Calculations on the aluminum–hydrogen complex (Al_Ge–H_i) in alpha-quartz GeO2 (P3121, No. 152) (charge +1, spin 1/2, about C1 symmetry, nucleus: Ge with 4 O at 1.72 to 1.83 Å, 1.83 Å from the atom with the most spin) with r²SCAN on HSE06 geometries (remark: HSE06, which gave the structure, may spread the hole too far; the isotropic part lacks core polarization) yield an isotropic ⁷³Ge hyperfine coupling a of 11.6 MHz and an axial ⁷³Ge hyperfine coupling b (A∥ = a + 2b) of 0.34 MHz.

With DD-PBE0 on HSE06 geometries, we obtain for the vacancy–fluorine complex (V_Ge–F_i) in diamond-cubic Ge (Fd-3m, No. 227) (at the measured lattice, charge 0, spin 1/2, about Cs symmetry, nucleus: Ge with 3 Ge at 2.43 to 2.46 Å and 1 F at 2.80 Å, with the most spin) (remark: sensitive to the k-mesh; the isotropic part lacks core polarization) an isotropic ⁷³Ge hyperfine coupling a of -167 MHz and an axial ⁷³Ge hyperfine coupling b (A∥ = a + 2b) of -20.1 MHz.

With HSE06, we obtain for a silver-on-silicon substitution in zinc-blende Si0.5Ge0.5 (an ordered alloy, charge -2, spin 1/2, about C1 symmetry, nucleus: Ge with 4 Si at 2.40 to 2.41 Å, 3.89 Å from the atom with the most spin) (remark: the isotropic part lacks core polarization) an isotropic ⁷³Ge hyperfine coupling a of -13.5 MHz and an axial ⁷³Ge hyperfine coupling b (A∥ = a + 2b) of -1.86 MHz.